| crystal | system | functional | remark | result |
|---|---|---|---|---|
| elementary step CH2CHCHCH2* + O* → CH2CHCCH2* + OH* on Ru(10-15) | - | harmonic transition-state theory on RPBE//rev-vdW-DF2 | - | 200 °C forward rate constant per site at unit coverages, log10(k/s⁻¹) -11.5; 300 °C forward rate constant per site at unit coverages, log10(k/s⁻¹) -7.2; 400 °C forward rate constant per site at unit coverages, log10(k/s⁻¹) -4.2; log10(k_rev/s⁻¹) at 300 °C, per site at unit coverages 0.0 |
| formation of TiCpCl2* + AlH3Cl* from TiCpCl3* + AlH3* on the Al-terminated Al3Ti(110) slab | - | harmonic transition-state theory on r²SCAN+rVV10//rev-vdW-DF2 | the same calculation in rev-vdW-DF2 missed its lab check on barriers; may include the slab's own magnetism; only an estimate, as no saddle converged | 200 °C forward rate constant per site at unit coverages, log10(k/s⁻¹) 6.5; 300 °C forward rate constant per site at unit coverages, log10(k/s⁻¹) 7.5; 400 °C forward rate constant per site at unit coverages, log10(k/s⁻¹) 8.3; log10(k_rev/s⁻¹) at 300 °C, per site at unit coverages -1.0 |
| reaction SiN(C(CH3)(NCH(CH3)2))(CH(CH3)2)* → iPr-amd* + Si* on Co(0001) | iPr-amd: N,N'-diisopropylacetamidinate | harmonic transition-state theory on rev-vdW-DF2 | this method missed its lab check on barriers; the barrier may be far too high, as the path may not begin at the reactant's lowest pose | lg(k_fwd/s⁻¹) at 200 °C 7.2; lg(k_fwd/s⁻¹) at 300 °C 8.1; lg(k_fwd/s⁻¹) at 400 °C 8.7; log10(k_rev/s⁻¹) at 300 °C, per site at unit coverages 8.6 |
| the reaction NH* + O* → OH* + N* on Mo(321) | - | harmonic transition-state theory on r²SCAN+rVV10//rev-vdW-DF2 | the same calculation in rev-vdW-DF2 missed its lab check on barriers | 200 °C forward rate constant per site at unit coverages, log10(k/s⁻¹) 3.4; 300 °C forward rate constant per site at unit coverages, log10(k/s⁻¹) 5.0; 400 °C forward rate constant per site at unit coverages, log10(k/s⁻¹) 6.2; log10(k_rev/s⁻¹) at 300 °C, per site at unit coverages 9.5 |
| reaction Ni(cyclo[CCHCHCHCH])(NO)* → Ni(NO)* + cyclo[CCHCHCHCH]* on Ni-terminated δ-Ni2Si(100) (axes b < a < c) | - | harmonic transition-state theory on r²SCAN+rVV10//rev-vdW-DF2 | the same calculation in rev-vdW-DF2 missed its lab check on barriers | lg(k_fwd/s⁻¹) at 200 °C 7.1; lg(k_fwd/s⁻¹) at 300 °C 8.1; lg(k_fwd/s⁻¹) at 400 °C 8.8; log10(k_rev/s⁻¹) at 300 °C, per site at unit coverages 7.9 |
| surface decomposition of SiBr3I* to SiBr2I* + Br* on the Si termination of Mo3Si(110) | - | harmonic transition-state theory on RPBE//rev-vdW-DF2 | DFT didn't follow the whole path; the reactant is unbound in this method, so this means little | lg(k_fwd/s⁻¹) at 200 °C 11.6; lg(k_fwd/s⁻¹) at 300 °C 11.8; lg(k_fwd/s⁻¹) at 400 °C 11.9 |
| Al(N(CH3)2)Cl* → AlCl* + N(CH3)2* on the Al-terminated γ-TiAl(110) surface | - | harmonic transition-state theory on r²SCAN+rVV10//rev-vdW-DF2 | the same calculation in rev-vdW-DF2 missed its lab check on barriers; the slab's lower magnetic state isn't used | lg(k_fwd/s⁻¹) at 200 °C 2.9; lg(k_fwd/s⁻¹) at 300 °C 4.8; lg(k_fwd/s⁻¹) at 400 °C 6.1; log10(k_rev/s⁻¹) at 300 °C, per site at unit coverages 8.5 |
| reaction Ti(N(CH3)2)2NCl* → Ti(N(CH3)2)2Cl* + N* on N/Ti-terminated TiN(100) | - | harmonic transition-state theory on RPBE//rev-vdW-DF2 | - | lg(k_fwd/s⁻¹) at 200 °C -17.5; lg(k_fwd/s⁻¹) at 300 °C -12.1; lg(k_fwd/s⁻¹) at 400 °C -8.3; log10(k_rev/s⁻¹) at 300 °C, per site at unit coverages 9.7 |
| the reaction Al(EtCp)(CH3)* → Al(EtCp)* + CH3* on Al-terminated RuAl(100) | - | harmonic transition-state theory on rev-vdW-DF2 | this method missed its lab check on barriers | lg(k_fwd/s⁻¹) at 200 °C -0.9; lg(k_fwd/s⁻¹) at 300 °C 1.6; lg(k_fwd/s⁻¹) at 400 °C 3.3; log10(k_rev/s⁻¹) at 300 °C, per site at unit coverages 4.8 |
| cleavage of adsorbed C2H2 into adsorbed CHC and one H adatom on the Si-terminated (021) face of TiSi2 in the C49 structure (lattice constants ordered a < c < b) | - | harmonic transition-state theory on rev-vdW-DF2 | this method missed its lab check on barriers | lg(k_fwd/s⁻¹) at 200 °C 9.4; lg(k_fwd/s⁻¹) at 300 °C 10.1; lg(k_fwd/s⁻¹) at 400 °C 10.5; log10(k_rev/s⁻¹) at 300 °C, per site at unit coverages 9.5; log10 γ at 300 °C, γ = reaction probability per gas-surface collision 0.0 |
| the reaction AlH2(N(CH3)2)* → AlH2* + N(CH3)2* on Al/Rh-terminated RhAl(110) | - | harmonic transition-state theory on optB88-vdW//rev-vdW-DF2 | the same calculation in rev-vdW-DF2 missed its lab check on barriers | lg(k_fwd/s⁻¹) at 200 °C 2.5; lg(k_fwd/s⁻¹) at 300 °C 4.0; lg(k_fwd/s⁻¹) at 400 °C 5.0; log10(k_rev/s⁻¹) at 300 °C, per site at unit coverages 10.9; log10 γ at 300 °C, γ = reaction probability per gas-surface collision 0.0 |
| reaction chd* → cyclo[CH2CHCHCHCHCH]* + H* on Si-terminated hexagonal MoSi2(10-11) | chd: 1,3-cyclohexadiene | harmonic transition-state theory on r²SCAN+rVV10//rev-vdW-DF2 | the same calculation in rev-vdW-DF2 missed its lab check on barriers | lg(k_fwd/s⁻¹) at 200 °C 1.7; lg(k_fwd/s⁻¹) at 300 °C 3.7; lg(k_fwd/s⁻¹) at 400 °C 5.1; log10(k_rev/s⁻¹) at 300 °C, per site at unit coverages 5.3; log10 γ at 300 °C, γ = reaction probability per gas-surface collision -0.3 |
| reaction Rh(acac)(cod)* → Rh(CH3C(O)CHC(CH2)O)(cod)* + H* on Rh(111) precovered with 5.7 NH per nm² | 1.57 nm² cell, acac: acetylacetonate, cod: 1,5-cyclooctadiene | harmonic transition-state theory on optB88-vdW//rev-vdW-DF2 | the same calculation in rev-vdW-DF2 missed its lab check on clean surfaces' barriers; may be too fast, as any rise to the separated fragments isn't counted | lg(k_fwd/s⁻¹) at 200 °C -4.7; lg(k_fwd/s⁻¹) at 300 °C -2.0; lg(k_fwd/s⁻¹) at 400 °C -0.1 |
| the reaction CH2NCH* → CHNCH* + H* on Ir(111) | - | harmonic transition-state theory on RPBE//rev-vdW-DF2 | - | lg(k_fwd/s⁻¹) at 200 °C 5.4; lg(k_fwd/s⁻¹) at 300 °C 6.7; lg(k_fwd/s⁻¹) at 400 °C 7.7; log10(k_rev/s⁻¹) at 300 °C, per site at unit coverages 8.3 |
| reaction CoCl* → Co* + Cl* on Co/Si-terminated CoSi(100) precovered with 15.4 Si per nm² | supercell area of 1.17 nm² | harmonic transition-state theory on RPBE//rev-vdW-DF2 | the surface itself rearranges; the layer rearranges into a higher form than its reference, and a lower one may exist | lg(k_fwd/s⁻¹) at 200 °C 13.0; lg(k_fwd/s⁻¹) at 300 °C 13.1; lg(k_fwd/s⁻¹) at 400 °C 13.1; log10(k_rev/s⁻¹) at 300 °C, per site at unit coverages 2.3 |
| Si3H8(ads) → SiH3SiHSiH3(ads) + H(ads) on CoSi2(111) (Si termination, Si precoverage 16.1 nm⁻²) | supercell area of 1.12 nm² | harmonic transition-state theory on r²SCAN+rVV10//rev-vdW-DF2 | the same calculation in rev-vdW-DF2 missed its lab check on clean surfaces' barriers | lg(k_fwd/s⁻¹) at 200 °C 8.3; lg(k_fwd/s⁻¹) at 300 °C 9.0; lg(k_fwd/s⁻¹) at 400 °C 9.5; log10(k_rev/s⁻¹) at 300 °C, per site at unit coverages -0.9; log10 γ at 300 °C, γ = reaction probability per gas-surface collision -3.6 |
| the reaction Mo(NH2)Cl3* + H* → Mo(NH2)Cl2* + HCl* on Mo/N-terminated β-Mo2N(001) | - | harmonic transition-state theory on optB88-vdW//rev-vdW-DF2 | the same calculation in rev-vdW-DF2 missed its lab check on barriers; the program warned about an electronic state; only an estimate, as no saddle converged | 200 °C forward rate constant per site at unit coverages, log10(k/s⁻¹) -15.0; 300 °C forward rate constant per site at unit coverages, log10(k/s⁻¹) -9.9; 400 °C forward rate constant per site at unit coverages, log10(k/s⁻¹) -6.4; log10(k_rev/s⁻¹) at 300 °C, per site at unit coverages 6.7 |
| elementary step WCl6* + Al* → WCl5* + AlCl* on W(110) | - | harmonic transition-state theory on r²SCAN+rVV10//rev-vdW-DF2 | the same calculation in rev-vdW-DF2 missed its lab check on barriers; a lower minimum lies just before the saddle; the saddle is mainly another motion than the bond's breaking; further bonds break past the saddle | 200 °C forward rate constant per site at unit coverages, log10(k/s⁻¹) 12.0; 300 °C forward rate constant per site at unit coverages, log10(k/s⁻¹) 12.1; 400 °C forward rate constant per site at unit coverages, log10(k/s⁻¹) 12.1 |
| scission of SiHCl* into SiH* and Cl* on the (011) face of IrSi terminated by Si (axes b < a < c) | - | harmonic transition-state theory on r²SCAN+rVV10//rev-vdW-DF2 | the same calculation in rev-vdW-DF2 missed its lab check on barriers; no saddle, as the path falls straight to the products | lg(k_fwd/s⁻¹) at 200 °C 9.8; lg(k_fwd/s⁻¹) at 300 °C 10.3; lg(k_fwd/s⁻¹) at 400 °C 10.6; log10(k_rev/s⁻¹) at 300 °C, per site at unit coverages 9.8 |
| reaction W((CH3)3CN)* → W* + (CH3)3CN* on Si-terminated tetragonal WSi2(112) | - | harmonic transition-state theory on RPBE//rev-vdW-DF2 | no saddle was found on the path | lg(k_fwd/s⁻¹) at 200 °C -9.4; lg(k_fwd/s⁻¹) at 300 °C -5.6; lg(k_fwd/s⁻¹) at 400 °C -2.8; log10(k_rev/s⁻¹) at 300 °C, per site at unit coverages 10.5 |
| the reaction 2 NH* → NH2* + N* on N-terminated ε-TaN(10-11) | - | harmonic transition-state theory on RPBE//rev-vdW-DF2 | a much lower path may exist | 200 °C forward rate constant per site at unit coverages, log10(k/s⁻¹) -10.1; 300 °C forward rate constant per site at unit coverages, log10(k/s⁻¹) -6.2; 400 °C forward rate constant per site at unit coverages, log10(k/s⁻¹) -3.4; log10(k_rev/s⁻¹) at 300 °C, per site at unit coverages -1.0 |
| nitrogen loss from adsorbed HfHN (HfHN* → HfH* + N*) on the Hf/N-terminated HfN(100) slab | - | harmonic transition-state theory on RPBE//rev-vdW-DF2 | the program warned about an electronic state; the saddle has no imaginary mode on a rigid slab | lg(k_fwd/s⁻¹) at 200 °C -18.2; lg(k_fwd/s⁻¹) at 300 °C -12.8; lg(k_fwd/s⁻¹) at 400 °C -9.1; log10(k_rev/s⁻¹) at 300 °C, per site at unit coverages 12.4 |
| SiCl2N(CH3)2* ⟶ SiClN(CH3)2* + Cl* dissociation on the mixed Ru/Si-terminated (110) facet of RuSi (CsCl type) | - | harmonic transition-state theory on r²SCAN+rVV10//rev-vdW-DF2 | the same calculation in rev-vdW-DF2 missed its lab check on barriers | lg(k_fwd/s⁻¹) at 200 °C 7.4; lg(k_fwd/s⁻¹) at 300 °C 8.5; lg(k_fwd/s⁻¹) at 400 °C 9.2; log10(k_rev/s⁻¹) at 300 °C, per site at unit coverages 10.3 |
| the reaction CH3CCHCCH3* → CH3CCHCCH2* + H* on Al-terminated θ-CuAl2(001) precovered with 10.9 O per nm² | 1.46 nm² cell | harmonic transition-state theory on rev-vdW-DF2 | this method missed its lab check on clean surfaces' barriers; the surface itself rearranges; the layer has a lower arrangement that the search missed; the barrier may be too high, as the path starts above the reactants' lowest state; the layer rearranges into a higher form than its reference, and a lower one may exist; may include a further rebuilding of the surface | lg(k_fwd/s⁻¹) at 200 °C -5.4; lg(k_fwd/s⁻¹) at 300 °C -2.3; lg(k_fwd/s⁻¹) at 400 °C -0.1 |
| the reaction AlH(N(CH3)3)* → AlH* + N(CH3)3* on Al/Ir-terminated IrAl(110) | - | harmonic transition-state theory on optB88-vdW//rev-vdW-DF2 | the same calculation in rev-vdW-DF2 missed its lab check on barriers; a bond is so stretched that an adsorbate may be little more than its pieces; the saddle has no imaginary mode on a rigid slab | lg(k_fwd/s⁻¹) at 200 °C 5.0; lg(k_fwd/s⁻¹) at 300 °C 6.3; lg(k_fwd/s⁻¹) at 400 °C 7.2 |
| scission of SiFI* into SiF* and I* on the (011) face of PtSi terminated by Si (axes b < a < c) | - | harmonic transition-state theory on rev-vdW-DF2 | this method missed its lab check on barriers | lg(k_fwd/s⁻¹) at 200 °C 11.9; lg(k_fwd/s⁻¹) at 300 °C 12.0; lg(k_fwd/s⁻¹) at 400 °C 12.1; log10(k_rev/s⁻¹) at 300 °C, per site at unit coverages 8.1 |